Simulation summary

Calculations on the reaction MoOF3* + H2 → MoHF3(OH)* on amorphous MoO3 with 4.1 OH per nm² (a model of molybdenum's native oxide), carrying the product of O-H* + MoOF4 → O-MoOF3* + HF (1.46 nm² cell) with rev-vdW-DF2//r²SCAN+rVV10 (remark: not checked against measurements; from a constrained structure, not a true saddle; one patch of a glass that a learned potential made; the precursor's own reaction is doubtful) yield an ETS − E(separated reactants) of 2.05 eV. Calculations on the reaction O-H* + Si(nPr)Cl3 → O-Si(nPr)Cl2* + HCl (Si(nPr)Cl3 = trichloro(propyl)silane) on amorphous HfO2 with 6.7 OH per nm² (1.19 nm² cell) with HSE06-D3(BJ)//r²SCAN+rVV10 (remark: r2SCAN+rVV10 missed its lab check on barriers; a higher saddle may lie on the way; one patch of a glass that a learned potential made; other bonds change too; the saddle may be that of another motion) yield an ETS − E(separated reactants) of -0.73 eV and a largest barrier from a minimum on the path itself of 0.91 eV. Calculations on the reaction O-[C10H23Si]* + MoO2Cl2 → O-MoOCl2(O[C10H23Si])* at a full inhibitor layer of (dimethylamino)dimethyl(octyl)silane (bound by SiMe2(nOct)(NMe2) + H* → SiC10H23* + C2H7N; 2.7 per nm²) on amorphous Al2O3 with 7.2 OH per nm² (1.11 nm² cell) with HSE06-D3(BJ)//r²SCAN+rVV10 (remark: not checked against measurements; an unconfirmed saddle; one patch of a glass that a learned potential made; the slab has a lower form) yield an ETS − E(separated reactants) of 0.55 eV and an activation barrier from the adsorbed state of 1.32 eV. With optB88-vdW//r²SCAN+rVV10, we obtain for the reaction [C5H7O2]* + HfCp2Me2 → Me* + [C5H7O2]Hf(C5H5)2Me* (HfCp2Me2 = bis(cyclopentadienyl)dimethylhafnium) at a full inhibitor layer of acetylacetone (enol) (bound by Hacac → C5H7O2* + ½ H2; 2.5 per nm²), less one molecule per cell, on bare Ru(0001) (1.57 nm² cell) (remark: not checked against measurements; from a constrained structure, not a true saddle) an ETS − E(separated reactants) of -0.38 eV and an activation barrier from the adsorbed state of 0.74 eV. With optB88-vdW//r²SCAN+rVV10, we obtain for the reaction Ru(EtCp)2 → C14H17Ru* + H* (by C-H scission, on the surface's metal atoms; Ru(EtCp)2 = bis(ethylcyclopentadienyl)ruthenium) at a full inhibitor layer of phenylphosphonic acid (bound by PhPO3H2 → PC6H6O3* + ½ H2; 4.5 per nm²) on bare TiN(100) surface (1.78 nm² cell) (remark: not checked against measurements; from a constrained structure, not a true saddle) an ETS − E(separated reactants) of 2.82 eV and a shift of the transition-state energy by the inhibitor, inhibited less uninhibited surface, each at its best site of 2.61 eV. Calculations on the reaction N-H* + MoCp2H2 → N-MoH(C5H5)2* + H2 (MoCp2H2 = bis(cyclopentadienyl)dihydridomolybdenum) at a full inhibitor layer of acetic acid (bound by AcOH + NH2* → C2H3O2* + NH3; 4.3 per nm²), less one molecule per cell, on amorphous Si3N4 with 4.3 NH2 and 4.3 NH per nm² (1.16 nm² cell) with r²SCAN+rVV10 (remark: not checked against measurements; a structure isn't fully relaxed; from a constrained structure, not a true saddle; its edge-sharing tetrahedra may be unusually reactive; one patch of a glass that a learned potential made; the slab has a lower form) yield an ETS − E(separated reactants) of 2.52 eV, an activation barrier from the adsorbed state of 3.39 eV and a shift of the transition-state energy by the inhibitor, inhibited less uninhibited surface, each at its best site of 0.69 eV. With r²SCAN+rVV10, we obtain for the reaction CCTBA → Co2(CO)5(C6H10)* + CO (CCTBA = dicobalt hexacarbonyl tert-butylacetylene) at a full inhibitor layer of (dimethylamino)trimethylsilane (bound by SiMe3(NMe2) + H* → SiC3H9* + C2H7N; 2.8 per nm²), less one molecule per cell, on amorphous SiO2 with 4.1 OH per nm² (1.45 nm² cell) (remark: not checked against measurements; from a constrained structure, not a true saddle; one patch of a glass that a learned potential made; the slab has a lower form) an ETS − E(separated reactants) of 0.78 eV, an activation barrier from the adsorbed state of 1.63 eV and a shift of the transition-state energy by the inhibitor, inhibited less uninhibited surface, each at its best site of 0.09 eV. Calculations on the reaction [C6H6N]* + Si(NCO)4 → NCO* + [C6H6N]Si(NCO)3 at a full inhibitor layer of aniline (bound by aniline → C6H6N* + ½ H2; 5.4 per nm²), less one molecule per cell, on clean (111) surface of copper (1.48 nm² cell) with rev-vdW-DF2//r²SCAN+rVV10 (remark: not checked against measurements; a higher saddle may lie on the way; a lower path may exist; an inhibitor lifts off the surface, over an unknown barrier; an unconfirmed saddle; its electronic state is in doubt; the true top may be higher) yield an ETS − E(separated reactants) of 0.82 eV and an activation barrier from the adsorbed state of 1.23 eV. With rev-vdW-DF2//r²SCAN+rVV10, we obtain for the reaction O-H* + Hf(NMe2)4 → O-Hf(NMe2)3* + HNMe2 (Hf(NMe2)4 = tetrakis(dimethylamido)hafnium) at a full inhibitor layer of ethanol (bound by EtOH + OH* → C2H5O* + H2O; 5.7 per nm²), less one molecule per cell, on wurtzite-type CoO(0001) surface with a bridging OH coverage of 5.7 nm⁻² (model of the native oxide of Co) (1.40 nm² cell) (remark: not checked against measurements; this method nearly closes the oxide's gap) an ETS − E(separated reactants) of 1.17 eV, an activation barrier from the adsorbed state of 1.73 eV, an E(adsorbed products) − E(separated reactants) of 0.23 eV and a reaction energy between isolated reactants and isolated products of 0.16 eV. Calculations on the reaction Ru(tmm)(CO)3 → Ru(tmm)(CO)2* + CO (Ru(tmm)(CO)3 = tricarbonyl(trimethylenemethane)ruthenium) at a full inhibitor layer of (dimethylamino)trimethylsilane (bound by SiMe3(NMe2) + H* → SiC3H9* + C2H7N; 3.3 per nm²), less one molecule per cell, on Si0.5Ge0.5(100) terminated with OH on the Si atom and H on the Ge atom of every dimer, on alternate sides of the row (1.22 nm² cell) with optB88-vdW//r²SCAN+rVV10 (remark: not checked against measurements; a spectator ligand has slipped on or left its metal; from a constrained structure, not a true saddle; one random arrangement of the alloy; the constraint may raise the top; the true top may be higher) yield an ETS − E(separated reactants) of 1.23 eV, an activation barrier from the adsorbed state of 1.97 eV and a shift of the transition-state energy by the inhibitor, inhibited less uninhibited surface, each at its best site of 0.36 eV. Calculations on the reaction MoCl5 → MoCl4* + Cl* at a full inhibitor layer of (dimethylamino)trimethylsilane (bound by SiMe3(NMe2) → SiC5H14N* + ½ H2; 1.9 per nm²), less one molecule per cell, on clean (111) surface of iridium (1.59 nm² cell) with r²SCAN+rVV10 (remark: not checked against measurements) yield an ETS − E(separated reactants) of -4.14 eV, an activation barrier from the adsorbed state of 0.22 eV, a shift of the transition-state energy by the inhibitor, inhibited less uninhibited surface, each at its best site of -0.13 eV and an E(adsorbed products) − E(separated reactants) of -4.53 eV. With rev-vdW-DF2//r²SCAN+rVV10, we obtain for the reaction [C5H14NSi]* + Y(MeCp)3 → MeCp* + [C5H14NSi]Y(MeCp)2* (Y(MeCp)3 = tris(methylcyclopentadienyl)yttrium) at a full inhibitor layer of (dimethylamino)trimethylsilane (bound by SiMe3(NMe2) → SiC5H14N* + ½ H2; 2.0 per nm²) on clean (110) surface of tungsten (1.48 nm² cell) (remark: not checked against measurements; from a constrained structure, not a true saddle) an ETS − E(separated reactants) of 1.29 eV and an activation barrier from the adsorbed state of 1.95 eV.